Computed values

| Compound | Symmetry | System | Method | Volume [Å3/atom] |
|---|---|---|---|---|
| LiPF₆ | R3̄, No. 148 | - | PET-OMAD-S (machine-learned potential) | 11.3 |
| SnMgO₂ | P4/nmm, No. 129 | - | rev-vdW-DF2 | 13.8 |
| Au₂InSnSb₂ | R3m, No. 160 | uniaxial strain ∥ [0001]: +1.5% | DFT-PBE | 26.3 |
| Cd₂SSe | P4/mmm, No. 123 | at 2 GPa | DFT-PBE | 21.5 |